r2SCAN+rVV10 run on CuC₅NH₃I₄ in P-1 finished: shortest C–H bond length = 1.08 Å, shortest C–N bond length = 1.34 Å, nearest-neighbour C–C distance = 1.39 Å, shortest Cu–N bond length = 2.02 Å, shortest C–I bond length = 2.09 Å, shortest Cu–I bond length = 2.58 Å
DFT-r2SCAN run on V₂SiC in P6₃/mmc finished: mean interband ε″ (800–2500 nm) = 33
r2SCAN+U run on TiNb3O6 in R-3 finished: number of electrons in occupied 3d states per Ti atom = 1.9, centroid of the occupied Ti 3d PDOS (E_VBM = 0) = -5.71 eV, number of electrons in occupied 4d states per Nb atom = 3.3, centroid of the occupied Nb 4d PDOS (E_VBM = 0) = -3.06 eV, number of electrons in occupied 2p states per O atom = 4.9, centroid of the occupied O 2p PDOS (E_VBM = 0) = -5.24 eV
DFT-r2SCAN run on Nb₆MoPt intermetallic in I4/mmm finished: mean Bader charge on niobium atoms = 0.37 e, mean Bader charge on molybdenum atoms = -0.45 e, mean Bader charge on platinum atoms = -1.76 e
DFT-r2SCAN run on LaNiRhSbP in P4/nmm finished: (ρλ)_max (worst transport axis) = 58.7 ×10⁻¹⁶ Ω m²
r2SCAN+rVV10 run on Hg3RuO2F6 in P-3m1 finished: net magnetic moment μ = 0.00 Bohr magnetons per atom
DFT-r2SCAN run on Rh₁₄CuAl intermetallic in P4/mmm finished: formation enthalpy = -0.10 eV atom⁻¹
r2SCAN+rVV10 run on Ag₂In₂Te₃S in C2 finished: Vzz at the Ag nucleus = -4.36 ×10²¹ V/m², electric field gradient asymmetry η at the silver nucleus = 0.55, Vzz at the In nucleus = -1.19 ×10²¹ V/m², electric field gradient asymmetry η at the indium nucleus = 0.78, unsigned quadrupole coupling constant (QCC) of In = 22.2 MHz, highest nuclear quadrupole resonance frequency of indium = 3.52 MHz
r2SCAN+rVV10 run on Tl2HfCl6 in Fm-3m finished: Vzz at the Tl nucleus = 0.00 ×10²¹ V/m², Vzz at the Hf nucleus = 0.00 ×10²¹ V/m², Vzz at the Cl nucleus = 3.47 ×10²¹ V/m², electric field gradient asymmetry η at the chlorine nucleus = 0.00, unsigned quadrupole coupling constant (QCC) of Cl = 6.85 MHz, highest nuclear quadrupole resonance frequency of chlorine = 3.42 MHz
DFT-r2SCAN run on PtCu₄Zn₄ intermetallic in I4/mmm finished: R(450 nm) = 52 %, R(550 nm) = 61 %, R(633 nm) = 77 %, R(650 nm) = 79 %
DFT-r2SCAN run on tungsten ruthenium silicide (WRu₅Si₄) in P4/mmm finished: DOS at the Fermi level = 0.25 per eV per atom
DFT-r2SCAN run on VPt6Ga in P4/mmm finished: normalized volume derivative of the magnetic moment, (V/M)(dM/dV) = 1.48, incompressibility K = 246 GPa
DFT-r2SCAN run on sodium yttrium platinum oxide (Na₃Y₃PtO₈) in R-3m finished: energy offset between the first and second valence bands = 0.01 eV
DFT-r2SCAN run on titanium ruthenium boride (Ti₂Ru₅B₄) in Pbam finished: formation enthalpy = -0.60 eV atom⁻¹
DFT-r2SCAN run on Ti₅VGa₆ intermetallic in Immm finished: normalized volume derivative of the magnetic moment, (V/M)(dM/dV) = 5.54, incompressibility K = 123 GPa
DFT-HSE06 run on sodium pentafluorotellurate(IV) in Pnma finished: calculated E_gap = 6.91 eV
r2SCAN+rVV10 run on barium strontium mercury antimonide (BaSrHgSb₂) in Cmc2₁ finished: band-gap shift per unit pressure = 14.2 meV/GPa, calculated hydrostatic deformation potential of the gap (dE_g/dlnV) = -0.47 eV, calculated dE_g^dir/d ln V = -0.47 eV, incompressibility K = 32.7 GPa
r2SCAN+U run on calcium manganese iridium oxide (Ca₂MnIrO₆) in P2₁/m finished: magnetic polarization J = 0.20 T
DFT-r2SCAN run on TiAgIn intermetallic in Cmcm finished: atomic volume = 18.7 Å^3/atom
DFT-r2SCAN run on lanthanum palladium zinc germanide (La₂Pd₄Zn₃Ge) in P-4m2 finished: unsigned quadrupole coupling constant (QCC) of Ge = 10.2 MHz, highest nuclear quadrupole resonance frequency of germanium = 1.70 MHz
r2SCAN+rVV10 run on Am₂Bi intermetallic in I4/mmm finished: mean interband ε″ (800–2500 nm) = 21
r2SCAN+rVV10 run on C₂₄H₂₂Cu₂I₂N₄ in P-1 finished: energy offset between the first and second valence bands = 0.68 eV
DFT-r2SCAN run on Sr₁₂Zn₅In intermetallic in Immm finished: magnetic polarization J = 0.004 T, spin polarization P at the Fermi energy = -5 %
r2SCAN shifted to the HSE06 gap run on KLi2SnF8 in P-1 finished: absorption threshold for vertical transitions at α = 1 μm⁻¹ = 4.36 eV, calculated excess of the optical onset over the energy gap = 0.05 eV, absorption threshold for vertical transitions at α = 10 μm⁻¹ = 5.34 eV, absorption coefficient at 589 nm from direct transitions = 0.00 per μm, theoretical maximum power conversion efficiency of a 0.5 μm thick solar cell from direct absorption = 0.0 %